DFT results

Q: What does GGA-PBEsol give for SrNiS2O (space group Cmcm) (remark: doubtful: the cell and its end members may not have kept one structure)?
A: The energy of mixing ΔE_mix (reference states: SrNiO3 and SrNiS3, both in space group P63/mmc) is 4.019 meV atom⁻¹.